## Ge1 In1 O7 Sc1 Si1 [P1]
PBEsol results
density ρ: 4.594 g cm⁻³
mean nearest-neighbor separation: 1.759 Å
a-axis lattice constant: 4.832 Å
lattice constant b: 5.443 Å
unit-cell parameter c: 5.448 Å
average bond length from In to its 6 closest atoms: 2.184 Å

## (100)-oriented Ta1 W1 surface [Cmmm], t_film = 8.1 Å
vdW-DF results
work function Φ: 3.41 eV